At the WC level, ScAgZn2 (space group Fm-3m) shows a V/N of 16 Å³ per atom.
According to PET-OMat-S (machine-learned potential), Ca2Rh (space group I4/mmm) has a compression modulus of 26 GPa.
According to DFT-PBEsol, ZrV2Te4 (space group Cm) has a V/N of 24 Å³ per atom.
At the PBEsol+SOC level, B2 Ce1 Co3 (space group P6/mmm, #191) ((0001) in-plane biaxial strain of +3%) shows a calculated electronic band gap of 0.0 eV. Experiment gives unstrained B2 Ce1 Co3 (P6/mmm) a band gap of 0 eV (a metal, no gap).
At the vdW-DF3-opt2 level, Cs2YBiS4 (space group P2/m) shows an E_form of -1.5 eV/atom.
According to DFT-r2SCAN, Co2 Fe2 Sn1 (space group R-3m, #166) has a calculated electronic band gap of 0.0 eV.
According to r2SCAN+rVV10, MnPtO4 (space group C2/m) has a magnetic moment per atom of 0.5 Bohr magnetons per atom.
At the DFT-PBEsol level, Fe2 Rh5 Si1 (space group Pbam, #55) shows an E_form of -0.3 eV/atom.